Simulation summary

In₆P₂As₃Sb (P1), neutral V_In (site 3 of 6), cell size N_atoms = 24 by HSE06 → theoretical energy gap between occupied and unoccupied states 0.000 eV
MoSi₂, (001)-oriented film, around 8 angstroms thick, outermost silicon swapped out for arsenic by WC → theoretical band-gap energy 0.00 eV
Ti₂Ru₃Ga (P-3m1) by r2SCAN → DOS near E_F (about ±0.4 eV) 0.548 states/eV per atom
Sc2ZnAl3 (P63/mmc), (10-10) surface, 9.2 Å film by HSE06 → workfunction 3.56 eV
Ag4C4N4Te3S (Pm) by TPSS (remark: doubtful: it includes the strain energy of another functional's geometry) → energy of mixing ΔE_mix (reference states: AgCNS and AgCNTe, both in space group Pnnm) 5.290 meV per atom
GeBiGaTe₄ (R3m) by rev-vdW-DF2 → unit cell dimension a 4.227 Å, unit-cell parameter c 40.21 Å, D_calc 6.900 g/cc, mean NN distance 2.941 Å, mean spacing of neighbouring layers 13.40 Å
SnTe₃ (P4/nmm), (110) face, d_slab = 9.3 Å by r2SCAN (remark: doubtful) → workfunction 4.46 eV
CaIn2Te3S (C2) by HSE06 → volume per atom 32.3 Å³/atom
TiV₃C₂Ge₂ (P3m1), neutral Ge_V (site 2 of 3), cell size N_atoms = 32 by r²SCAN+D3(BJ)-ATM → DOS near E_F (about ±0.4 eV) 0.581 states/eV per atom
Ag₂Se (Pnma), (100) face, d_slab = 10.5 Å by PBEsol (remark: doubtful: the cells may differ in a second way, such as a distortion that only some of them made, so their differences needn't come from the stated change) → conduction band minimum below the vacuum level 4.84 eV
BaMn₃As₃ (P6₃/m), (0001) face, d_slab = 10.2 Å by PET-OMat-S (machine-learned potential) → γ_surf 0.78 J/m²
CrPt₃ (I4/mmm), neutral V_Cr, Cr-rich case, periodic cell with 32 atoms by r2SCAN (remark: doubtful: it includes the strain energy of another functional's geometry) → formation energy 2.24 eV